Computed values

compound & system & method & remark & result \\
\hline
transition state for diffusion of F into the N-terminated ε-TaN(10-11) surface & F loading 4.8 atoms/nm² (4 per cell), one atom—the most weakly bound—between its preferred sites ≤ 2.15 Å and 2.15–4.3 Å deep, rest of the layer on the surface & rev-vdW-DF2 & the saddle leads to a state with a displaced host atom & lower of the two F vibrational frequencies perpendicular to the path (host atoms fixed) 507 cm⁻¹; F vib. freq. (fixed host, higher of 2 modes ⊥ to path) 650 cm⁻¹ \\
one Mg_Si substitutional defect at 5.1 Å depth under the C49-TiSi$_{2}$(021) surface with Si termination & lattice parameters a < c < b & rev-vdW-DF2 & the real surface would probably be partly covered by its own adatoms & h_Mg above the clean-surface top atomic plane -5.08 Å; Mg displacement from the ideal lattice site 0.03 Å; Mg–Si nearest-neighbour distance 2.59 Å; Mg–Ti nearest-neighbour distance 2.74 Å; AIM atomic charge q_Mg 1.43 e; largest shift in a host atom's position 0.13 Å \\